Computed values

Q: What does LC-ωPBE + transition-state theory with a kT/h prefactor give for a Si dangling bond (backed by three C) near the interface of nitrided SiO2 on the polar faces of 4H-SiC (0.7 Å into the 4H-SiC from interface 1, the Si face, (0001), of 4H-SiC against nitrided SiO2, total charge 0, reaction: Si• + HF → Si-F + H) (remark: one path at one site in one model; the products have a lower arrangement; not checked against measurements)?
A: The log10 of the zero-point-corrected reverse rate per second (at 125 °C) is -1.3 and the log10 of the zero-point-corrected reverse rate per second (at 400 °C) is 4.7.

Q: What does r²SCAN + transition-state theory with a kT/h prefactor give for an O vacancy near the interface of amorphous Al2O3 on amorphous InGaZn4O7 (6.7 Å into the amorphous InGaZn4O7 from interface 2, total charge 0, reaction: the O vacancy + H2 → 2 H on its cations) (remark: one path at one site in one model; the products have a lower arrangement; not checked against measurements)?
A: The log10 of the zero-point-corrected reverse rate per second (at 125 °C) is 2.8 and the log10 of the zero-point-corrected reverse rate per second (at 400 °C) is 7.2.

Q: What does HISS + transition-state theory with a kT/h prefactor give for an O monovacancy near the interface of ZnO(11-20) capped with amorphous Al2O3 (5.3 Å into the amorphous Al2O3 from interface 1, total charge +1, reaction: H in the O vacancy → the vacancy + H on a nearby anion) (remark: one path at one site in one model; the products have a lower arrangement; not checked against measurements)?
A: The log10 of the zero-point-corrected reverse rate per second (at 125 °C) is -1.2 and the log10 of the zero-point-corrected reverse rate per second (at 400 °C) is 4.8.

Task: estimate the r²SCAN + transition-state theory with a kT/h prefactor result for an As DB [one Al, one Ga, one In back-bonded] near the Al2O3/As-terminated In0.5Ga0.5As(001) interface (1.1 Å into the In0.5Ga0.5As from interface 1, the upper As-terminated (001) face of In0.5Ga0.5As against Al2O3, total charge 0, reaction: among the atoms of As• + HF, a step that breaks F-H and forms As-H) (remark: one path at one site in one model; a more direct path may be much lower; not checked against measurements).
Answer: log10 of the zero-point-corrected reverse rate per second (at 125 °C) 4.2 and log10 of the zero-point-corrected reverse rate per second (at 400 °C) 8.0

Task: estimate the HISS + transition-state theory with a kT/h prefactor result for O vacancy in the vicinity of the a-In3GaZn2O8/a-HfO2 interface (2.9 Å into the amorphous In3GaZn2O8 from interface 1, total charge 0, reaction: the O vacancy + H2 → 2 H on its cations) (remark: one path at one site in one model; not checked against measurements).
Answer: log10 of the zero-point-corrected reverse rate per second (at 125 °C) -4.2 and log10 of the zero-point-corrected reverse rate per second (at 400 °C) 3.0

Q: What does r²SCAN + transition-state theory with a kT/h prefactor give for a Si dangling bond (backed by three Si, a centre of the Pb family) near the interface of SiO2 on a Si(110) substrate (0.9 Å into the Si from interface 1, total charge 0, reaction: Si• + NH3 → Si-NH2 + H) (remark: one path at one site in one model; the released atom ends up bonded, not free; an end point may not be fully relaxed; more than one step, with one saddle converged; not checked against measurements)?
A: The log10 of the zero-point-corrected reverse rate per second (at 125 °C) is 6.8 and the log10 of the zero-point-corrected reverse rate per second (at 400 °C) is 9.5.

Q: What does HISS + transition-state theory with a kT/h prefactor give for host O atom near the interface of a-Al2O3 on a-InGa3Zn2O8 (3.1 Å into the amorphous Al2O3 from interface 2, total charge +1, reaction: O-H → H on another O, sought towards the channel's middle) (remark: one path at one site in one model; not checked against measurements)?
A: The log10 of the zero-point-corrected reverse rate per second (at 125 °C) is 10.2 and the log10 of the zero-point-corrected reverse rate per second (at 400 °C) is 11.6.

Task: estimate the r²SCAN + transition-state theory with a kT/h prefactor result for a regular O atom near the interface of amorphous Al2O3 on amorphous InGaZnO4 (2.5 Å into the amorphous InGaZnO4 from interface 2, total charge +1, reaction: O-H → H on another O, sought towards the channel's middle) (remark: one path at one site in one model; not checked against measurements).
Answer: log10 of the zero-point-corrected reverse rate per second (at 125 °C) 7.5 and log10 of the zero-point-corrected reverse rate per second (at 400 °C) 10.0

Task: estimate the r²SCAN + transition-state theory with a kT/h prefactor result for host O atom near the interface of a-HfO2 on a-InGa3Zn2O8 (3.4 Å into the amorphous HfO2 from interface 1, total charge +1, reaction: O-H → H on another O, sought towards the channel's middle) (remark: one path at one site in one model; an end point may not be fully relaxed; may include a change elsewhere in the stack; the path dips below its end; not checked against measurements).
Answer: log10 of the zero-point-corrected reverse rate per second (at 125 °C) 3.2 and log10 of the zero-point-corrected reverse rate per second (at 400 °C) 7.4

Q: What does HISS + transition-state theory with a kT/h prefactor give for near-interface oxygen vacancy in a-SiO2/a-InGaZnO4, structural model 2 (1.8 Å into the amorphous SiO2 from interface 1, total charge +1, reaction: among the atoms of Si-H-Si, a step that breaks In-O, In-O, Zn-O, O-Si and Si-H and forms In-O, In-O, Si-Si and O-H) (remark: one path at one site in one model; a more direct path may be much lower; more than one step, with one saddle converged; the products have a lower arrangement; not checked against measurements)?
A: The log10 of the zero-point-corrected reverse rate per second (at 125 °C) is -7.4 and the log10 of the zero-point-corrected reverse rate per second (at 400 °C) is 1.1.

Q: What does RPBE + transition-state theory with a kT/h prefactor give for an Si2=N• dangling bond near the Si4O5N2/Si(001) interface (4.6 Å into the amorphous Si4O5N2 from interface 2, total charge 0, reaction: N-H + H′2 → N-H′ + HH′) (remark: one path at one site in one model; not checked against measurements)?
A: The log10 of the zero-point-corrected reverse rate per second (at 125 °C) is -23.4 and the log10 of the zero-point-corrected reverse rate per second (at 400 °C) is -8.3.

Q: What does HSE06 + transition-state theory with a kT/h prefactor give for a Ge2Si≡Si• center near the interface of HfO2/SiO2 with Si0.75Ge0.25(001) coherently strained to Si (0.6 Å into the Si0.75Ge0.25 from interface 4, the lower (001) face of Si0.75Ge0.25 against SiO2, total charge +1, reaction: Si-H → bare Si + H in a nearby bond) (remark: one path at one site in one model; this method missed its lab check)?
A: The log10 of the zero-point-corrected reverse rate per second (at 125 °C) is 4.5 and the log10 of the zero-point-corrected reverse rate per second (at 400 °C) is 8.2.